DFT results

VGdSb17As5S36 (space group #1); r²SCAN+rVV10 (remark: the magnetic order is undecided); net magnetization: 0.15 μB/atom
Pt5ScSi (space group #123), (111) slab; PBEsol; E_surf: 2.20 J m-2
Al2CeLaO6 (space group #155); r²SCAN+U; atomic volume: 10.8 A^3/atom
thallium gallium telluride (space group #15); r²SCAN+rVV10; G-modulus: 11 GPa; elastic modulus: 28 GPa
Ti12Zr4Cs8O35Te (space group #1); r²SCAN; atomic volume: 18.5 A^3/atom
HfZnO3 (space group #148); r²SCAN; theoretical density: 8.41 g/cm3; ΔE vs. competing phases: 114 meV per atom; E_coh: 6.09 eV/atom
RaCd30S31 (space group R-3); PBEsol; theoretical density: 6.13 g/cm3; ΔE vs. competing phases: 94 meV per atom
Ta2AgS4 (space group #194); r²SCAN+rVV10; B_0: 83 GPa
RhPt2O6 (space group #136), (111) slab; r²SCAN; E_surf: 1.84 J m-2
TmTa2Pt15Sn2 (space group P4/mmm); r²SCAN; E_f: -0.70 eV/atom
NaTiW5Si12N24 (space group Pm); r²SCAN+rVV10; B_0: 105 GPa
AgSi2P3 (space group #9), H interstitial; the study of a defect (r²SCAN, against HSE06's band edges); formation energy of the defect with the Fermi level at mid-gap, under growth conditions that favour it: 1.26 eV
HfCuAu (space group P4/nmm), (110) surface; r²SCAN; E_surf: 1.31 J m-2
TlMo6B6 (space group #115), (001) slab; the study of adsorption in HSE06 (starting from r²SCAN's structures); ΔE_O* (HSE06): 0.73 eV
Au3LuO6 (space group #164); r²SCAN; theoretical density: 9.99 g/cm3; ΔE vs. competing phases: 44 meV per atom; E_coh: 4.21 eV/atom
Sr2Cu(AsO4)2 (space group C2/m); r²SCAN+U; E_f: -2.13 eV/atom
BaCa2H5F (space group P-62m); r²SCAN; net magnetization: 0.00 μB/atom
GaBe2Si2N5 (space group #9); HSE06; calculated electronic band gap: 6.32 eV
HfZr2N3 (space group P-3m1); r²SCAN; G-modulus: 161 GPa; elastic modulus: 403 GPa
NaCaMgZrCo3Si3 (space group P4/nmm); r²SCAN; E_f: -0.50 eV/atom
Fe2TiSi (space group Fm-3m), compare: elements; LDA; volume in the local-density approximation: 10.84 A^3/atom; formation energy in the local density approximation: -0.788 eV/atom
nickel phosphorus trisulfide (space group #12); r²SCAN+rVV10; B_0: 40 GPa
Ti3Ba2O8 (space group #59); r²SCAN for the defects, against the other code's G0W0 band edges; n-type doping limit below the G0W0 CBM: -0.21 eV
GdLiKF5 (space group #14); r²SCAN (remark: the magnetic order is undecided); net magnetization: 0.88 μB/atom